Computed values

r2SCAN+U shifted to the HSE06 gap run on PbFe2(SeO3)4 (P1) finished: refractive index n (λ → ∞) = 2.03, high-frequency dielectric constant = 4.10, refractive index n (λ = 589 nm) = 2.10, Δn (long-wavelength limit) = 0.124, Δn at 589 nm = 0.137, νd = 18
r2SCAN+rVV10 shifted to the HSE06 gap run on ordered Rb₀.₅K₀.₅TlI₂ (P2/m, monoclinic) finished: refractive index n (λ → ∞) = 2.00, high-frequency dielectric constant = 3.99, refractive index n (λ = 589 nm) = 2.08, Δn (long-wavelength limit) = 0.009, Δn at 589 nm = 0.013, νd = 16
r2SCAN shifted to the HSE06 gap run on Yb2O2(CN2) (P-3m1) finished: refractive index n (λ → ∞) = 1.89, high-frequency dielectric constant = 3.56, refractive index n (λ = 589 nm) = 1.92, Δn (long-wavelength limit) = 0.279, Δn at 589 nm = 0.298, νd = 40
r2SCAN+rVV10 shifted to the HSE06 gap run on SrBi2Se4 (Cmcm) finished: refractive index n (λ → ∞) = 3.54, high-frequency dielectric constant = 12.5, refractive index n (λ = 589 nm) = 4.68, Δn (long-wavelength limit) = 0.291, Δn at 589 nm = 1.035, lowest photon energy with direct absorption coefficient α_dir ≥ 1 μm⁻¹ = 1.47 eV
r2SCAN shifted to the HSE06 gap run on CuSbO₃F (P1̄, triclinic) finished: refractive index n (λ → ∞) = 1.98, high-frequency dielectric constant = 3.92, refractive index n (λ = 589 nm) = 2.06, Δn (long-wavelength limit) = 0.263, Δn at 589 nm = 0.333, νd = 13
r2SCAN shifted to the HSE06 gap run on PbInO₅As (C2/c, monoclinic) finished: refractive index n (λ → ∞) = 1.98, high-frequency dielectric constant = 3.92, refractive index n (λ = 589 nm) = 2.03, Δn (long-wavelength limit) = 0.055, Δn at 589 nm = 0.058, νd = 29
r2SCAN shifted to the HSE06 gap run on AmYbRa₂O₆ (Fm3̄m, cubic) finished: refractive index n (λ → ∞) = 2.08, high-frequency dielectric constant = 4.32, refractive index n (λ = 589 nm) = 2.14, νd = 22, lowest photon energy with direct absorption coefficient α_dir ≥ 1 μm⁻¹ = 3.20 eV, computed absorption edge offset above Eg = 0.14 eV
r2SCAN+rVV10 shifted to the HSE06 gap run on CuGdRaSe₃ (Cmcm, orthorhombic) finished: refractive index n (λ → ∞) = 2.55, high-frequency dielectric constant = 6.49, refractive index n (λ = 589 nm) = 2.75, Δn (long-wavelength limit) = 0.097, Δn at 589 nm = 0.121, lowest photon energy with direct absorption coefficient α_dir ≥ 1 μm⁻¹ = 2.56 eV
r2SCAN+U shifted to the HSE06 gap run on TaZr₂MnO₈ (C2/m, monoclinic) finished: refractive index n (λ → ∞) = 2.14, high-frequency dielectric constant = 4.60, refractive index n (λ = 589 nm) = 2.21, Δn (long-wavelength limit) = 0.206, Δn at 589 nm = 0.243, νd = 20
r2SCAN shifted to the HSE06 gap run on LaSbO₄ (I4₁/a, tetragonal) finished: refractive index n (λ → ∞) = 1.95, high-frequency dielectric constant = 3.79, refractive index n (λ = 589 nm) = 1.98, Δn (long-wavelength limit) = 0.022, Δn at 589 nm = 0.022, νd = 36
r2SCAN+U shifted to the HSE06 gap run on WCaLiF₈ (I4̄, tetragonal) finished: refractive index n (λ → ∞) = 1.58, high-frequency dielectric constant = 2.50, refractive index n (λ = 589 nm) = 1.60, Δn (long-wavelength limit) = 0.051, Δn at 589 nm = 0.054, νd = 55
r2SCAN+rVV10 shifted to the HSE06 gap run on Y₂GeCl₂ (P3̄m1, trigonal) finished: refractive index n (λ → ∞) = 3.30, high-frequency dielectric constant = 10.9, refractive index n (λ = 589 nm) = 2.24, Δn (long-wavelength limit) = 0.945, Δn at 589 nm = 1.127, lowest photon energy with direct absorption coefficient α_dir ≥ 1 μm⁻¹ = 0.99 eV
r2SCAN+rVV10 shifted to the HSE06 gap run on GaCuI₄ (I4̄, tetragonal) finished: refractive index n (λ → ∞) = 2.20, high-frequency dielectric constant = 4.83, refractive index n (λ = 589 nm) = 2.33, Δn (long-wavelength limit) = 0.035, Δn at 589 nm = 0.059, νd = 10
r2SCAN shifted to the HSE06 gap run on ZrMgBi₂O₆ (R3, rhombohedral) finished: refractive index n (λ → ∞) = 2.26, high-frequency dielectric constant = 5.11, refractive index n (λ = 589 nm) = 2.34, Δn (long-wavelength limit) = 0.048, Δn at 589 nm = 0.060, νd = 22
r2SCAN+rVV10 shifted to the HSE06 gap run on As₂TeSe₂ (R3̄m, rhombohedral) finished: refractive index n (λ → ∞) = 6.21, high-frequency dielectric constant = 38.6, refractive index n (λ = 589 nm) = 6.80, Δn (long-wavelength limit) = 0.579, Δn at 589 nm = 1.112, lowest photon energy with direct absorption coefficient α_dir ≥ 1 μm⁻¹ = 0.64 eV
r2SCAN shifted to the HSE06 gap run on AuCs₂F₄ (P4/mmm, tetragonal) finished: refractive index n (λ → ∞) = 1.54, high-frequency dielectric constant = 2.38, refractive index n (λ = 589 nm) = 1.56, Δn (long-wavelength limit) = 0.042, Δn at 589 nm = 0.051, νd = 32